ωB97X-D3(BJ) run on product complex of the gas-phase ligand exchange Ti(CH3)2Cp2 + AlCl3 → Ti(CH3)Cp2Cl + Al(CH3)Cl2, singlet finished: Ti-C distance (bond that the reaction breaks) = 5.66 Å, Ti-C Mayer bond order (bond that the reaction breaks) = 0.00, Al-Cl distance (bond that the reaction breaks) = 2.32 Å, Al-Cl Mayer bond order (bond that the reaction breaks) = 0.57, Ti-Cl distance (bond that the reaction forms) = 2.46 Å, Ti-Cl Mayer bond order (bond that the reaction forms) = 0.64